DFT results

We ran GGA-PBEsol on Be2Sn2P3As (C2) and found that its isotropic shear modulus μ (Hill approximation) is 48.96 GPa, its Hill-averaged Young's modulus is 120.7 GPa, its Poisson's ratio from the Hill-averaged bulk and shear moduli is 0.233, its longitudinal wave velocity of the polycrystalline aggregate is 5.668 km/s and its transverse sound velocity vt of the polycrystalline aggregate is 3.345 km/s.
We ran MACE-MPA-0 (machine-learned potential) on CrIrGa (P3m1) and found that its isotropic shear modulus μ (Hill approximation) is 62.53 GPa, its Hill-averaged Young's modulus is 167.1 GPa, its elastic constant C11 is 268.0 GPa, its elastic constant C12 is 123.8 GPa, its elastic constant C13 is 104.8 GPa and its elastic constant C33 is 325.1 GPa.
When NaRhS2 (R3m) is calculated with PET-OMAD-S (machine-learned potential), the isotropic shear modulus μ (Hill approximation) is 31.54 GPa, the Hill-averaged Young's modulus is 80.17 GPa, the elastic constant C11 is 121.7 GPa, the elastic constant C12 is 42.76 GPa, the elastic constant C13 is 17.55 GPa and the elastic constant C33 is 126.5 GPa.
We ran SevenNet-l3i5 (machine-learned potential) on MnZn3Te2Se2 (Cmm2) (remark: not the ground state) and found that its isotropic shear modulus μ (Hill approximation) is 13.79 GPa, its Hill-averaged Young's modulus is 34.82 GPa, its Poisson's ratio from the Hill-averaged bulk and shear moduli is 0.263, its longitudinal wave velocity of the polycrystalline aggregate is 2.885 km/s, its transverse sound velocity vt of the polycrystalline aggregate is 1.637 km/s and its elastic Debye temperature θD is 181.1 K.
We ran PET-MAD-S 1.6 (machine-learned potential) on Hg2SiTe4 (Aem2) and found that its isotropic shear modulus μ (Hill approximation) is 12.96 GPa, its Hill-averaged Young's modulus is 33.68 GPa, its highest zone-center phonon frequency of the computed cell is 338.2 cm^-1, its energy relative to the I-4 ordering is 57.01 meV per atom, its Poisson's ratio from the Hill-averaged bulk and shear moduli is 0.299 and its longitudinal wave velocity of the polycrystalline aggregate is 2.592 km/s.
We ran r²SCAN on BaO6Br2 (C2/c) and found that its isotropic shear modulus μ (Hill approximation) is 15.40 GPa, its Hill-averaged Young's modulus is 37.33 GPa, its Poisson's ratio from the Hill-averaged bulk and shear moduli is 0.212, its longitudinal wave velocity of the polycrystalline aggregate is 3.249 km/s and its transverse sound velocity vt of the polycrystalline aggregate is 1.964 km/s.
When IrNi6Ag (P4/mmm) is calculated with SevenNet-0 (machine-learned potential), the isotropic shear modulus μ (Hill approximation) is 60.91 GPa, the Hill-averaged Young's modulus is 165.2 GPa, the elastic constant C11 is 244.4 GPa, the elastic constant C12 is 169.6 GPa, the elastic constant C13 is 170.3 GPa and the elastic constant C33 is 214.6 GPa.
When NbNi4Co (F-43m) is calculated with PET-OMat-S (machine-learned potential), the isotropic shear modulus μ (Hill approximation) is 101.7 GPa, the Hill-averaged Young's modulus is 262.6 GPa, the elastic constant C11 is 327.5 GPa, the elastic constant C12 is 151.1 GPa, the elastic constant C44 is 111.8 GPa and the Poisson's ratio from the Hill-averaged bulk and shear moduli is 0.291.